crystal	symmetry	case	method	remark	result
reaction NH* + O* → OH* + N* on Ru(0001)	-	-	harmonic transition-state theory on optB88-vdW//rev-vdW-DF2	the same calculation in rev-vdW-DF2 missed its lab check on barriers	log10 of the forward rate constant in s⁻¹ at 200 °C, per site at unit coverages -4.0; log10 of the forward rate constant in s⁻¹ at 300 °C, per site at unit coverages -1.0; log10 of the forward rate constant in s⁻¹ at 400 °C, per site at unit coverages 1.2; lg(k_rev/s⁻¹) at 300 °C, site-normalised, unit coverages 3.2
gas-phase reaction PMe2(NEtMe) → PMe2 + NEtMe	-	-	ωB97M-V//PBE0-D3(BJ)	not checked against measurements	bond dissociation enthalpy (BDE) at 298 K 293.3 kJ mol⁻¹; reaction free energy at 298 K and 1 bar 235 kJ mol⁻¹; reaction free energy at 500 K and 1 bar 195 kJ mol⁻¹; reaction free energy at 700 K and 1 bar 156 kJ mol⁻¹
MoSi2 (molybdenum disilicide)	#139	Ta replacing Mo (Ta_Mo)	PBEsol + defect scattering theory	not checked against measurements; only the initial slope, as a whole at.% may add far less; may not be converged with the cell's size	average residual resistivity per at.% over crystal directions, dilute limit 23.4 μΩ cm per at.%
free-standing HfO2 slab (parent phase: polar orthorhombic Pca21, orientation: (001), cation layers: 4)	-	c as the polar axis, 1 O²⁻ taken from the negative surface and placed on the positive one per 1×2 cell of area 52 Å², polarity that of the as-cut slab	r2SCAN on r2SCAN+rVV10 geometries	not checked against measurements; the film left that phase as it relaxed, and what it became depends on the search	surface excess energy per unit area relative to the parent crystal, averaged over both sides 1.724 J m⁻²; energy with respect to the bulk monoclinic (P21/c) phase 766.7 meV per cation; E_vac(P+ face) − E_vac(P− face) 0.29 eV